Computed values

Calculations on Ta3WMo2 [P4/mmm] with PBEsol+DMFT yield a largest lasting moment of a d shell in the paramagnet of 0.087 μB, a largest instantaneous moment of a d shell of 1.728 μB and a mass enhancement of the quasiparticles of 1.041. Calculations on BaRuP [P4/nmm] with PBEsol+DMFT yield a largest lasting moment of a d shell in the paramagnet of 0.044 μB, a largest instantaneous moment of a d shell of 1.425 μB and a mass enhancement of the quasiparticles of 1.042. With PBEsol+DMFT, we obtain for LuRhF6 [R-3] a largest lasting moment of a d shell in the paramagnet of 0.000 μB and a largest instantaneous moment of a d shell of 0.780 μB. With PBEsol+DMFT, we obtain for 2H-chromium disulfide [P63/mmc] a largest lasting moment of a d shell in the paramagnet of 0.000 μB and a largest instantaneous moment of a d shell of 1.887 μB. Calculations on baddeleyite-type titanium dioxide [P21/c] (+1.5% biaxial strain in the (001) plane) with PBEsol+DMFT yield a largest lasting moment of a d shell in the paramagnet of 0.016 μB and a largest instantaneous moment of a d shell of 1.162 μB. With PBEsol+DMFT, we obtain for MnCo3 [Pm-3m] a largest lasting moment of a d shell in the paramagnet of 2.988 μB and a largest instantaneous moment of a d shell of 3.329 μB. With PBEsol+DMFT, we obtain for HfRuGa5 [P4/mmm] a largest lasting moment of a d shell in the paramagnet of 0.060 μB, a largest instantaneous moment of a d shell of 1.403 μB and a mass enhancement of the quasiparticles of 1.040. Calculations on Ba3FeBi2O9 [P-3m1] (at 3 GPa) with PBEsol+DMFT yield a largest lasting moment of a d shell in the paramagnet of 4.430 μB and a largest instantaneous moment of a d shell of 4.497 μB. Calculations on Mg2RuGa3 [R-3m] with PBEsol+DMFT yield a largest lasting moment of a d shell in the paramagnet of 0.090 μB, a largest instantaneous moment of a d shell of 1.384 μB and a mass enhancement of the quasiparticles of 1.079. With PBEsol+DMFT, we obtain for TaV2N3 [P31m] a largest lasting moment of a d shell in the paramagnet of 0.238 μB, a largest instantaneous moment of a d shell of 1.772 μB and a mass enhancement of the quasiparticles of 1.320. Calculations on RhNiSb [P4/nmm] with PBEsol+DMFT yield a largest lasting moment of a d shell in the paramagnet of 0.043 μB, a largest instantaneous moment of a d shell of 1.131 μB and a mass enhancement of the quasiparticles of 1.188. Calculations on zinc orthotitanate [Pbam] with PBEsol+DMFT yield a largest lasting moment of a d shell in the paramagnet of 0.043 μB and a largest instantaneous moment of a d shell of 1.152 μB. Calculations on full-Heusler TiCo2Ge (on the lattice of TiCo2Si) with PBEsol+DMFT yield a largest lasting moment of a d shell in the paramagnet of 0.442 μB, a largest instantaneous moment of a d shell of 1.414 μB and a mass enhancement of the quasiparticles of 1.776. With PBEsol+DMFT, we obtain for CdCo2P2 [I4/mmm] a largest lasting moment of a d shell in the paramagnet of 0.197 μB, a largest instantaneous moment of a d shell of 1.358 μB and a mass enhancement of the quasiparticles of 1.364. With PBEsol+DMFT, we obtain for Co2GaGe [Fm-3m] (+3% biaxial strain in the (001) plane) a largest lasting moment of a d shell in the paramagnet of 0.334 μB, a largest instantaneous moment of a d shell of 1.390 μB and a mass enhancement of the quasiparticles of 1.629. With PBEsol+DMFT, we obtain for Mn3Pt [R-3m] a largest lasting moment of a d shell in the paramagnet of 1.424 μB, a largest instantaneous moment of a d shell of 2.468 μB and a mass enhancement of the quasiparticles of 3.074. With PBEsol+DMFT, we obtain for C15 ZrCr2 [Fd-3m] a largest lasting moment of a d shell in the paramagnet of 0.193 μB, a largest instantaneous moment of a d shell of 2.086 μB and a mass enhancement of the quasiparticles of 1.260. Calculations on MgTiGa2 [P4/mmm] (+0.8% uniaxial strain along [001]) with PBEsol+DMFT yield a largest lasting moment of a d shell in the paramagnet of 0.250 μB, a largest instantaneous moment of a d shell of 1.692 μB and a mass enhancement of the quasiparticles of 1.274. With PBEsol+DMFT, we obtain for V3Hg [Pm-3n] a largest lasting moment of a d shell in the paramagnet of 0.633 μB, a largest instantaneous moment of a d shell of 2.039 μB and a mass enhancement of the quasiparticles of 1.705. With PBEsol+DMFT, we obtain for LiNiP [P4/nmm] a largest lasting moment of a d shell in the paramagnet of 0.080 μB, a largest instantaneous moment of a d shell of 1.015 μB and a mass enhancement of the quasiparticles of 1.206. With PBEsol+DMFT, we obtain for RbMoSeO6 [P312] (+2% uniaxial strain along [11-20]) a largest lasting moment of a d shell in the paramagnet of 0.207 μB, a largest instantaneous moment of a d shell of 1.583 μB and a mass enhancement of the quasiparticles of 1.225. Calculations on monoclinic nickel tungstate (+1% biaxial strain in the (001) plane) with PBEsol+DMFT (remark: not the ground state) yield a largest lasting moment of a d shell in the paramagnet of 1.859 μB and a largest instantaneous moment of a d shell of 1.901 μB. With PBEsol+DMFT, we obtain for Hf2TiN2 [C2/m] a largest lasting moment of a d shell in the paramagnet of 0.060 μB, a largest instantaneous moment of a d shell of 1.407 μB and a mass enhancement of the quasiparticles of 1.054. Calculations on Co2FeAl [P4/mmm] with PBEsol+DMFT yield a largest lasting moment of a d shell in the paramagnet of 2.442 μB and a largest instantaneous moment of a d shell of 2.683 μB.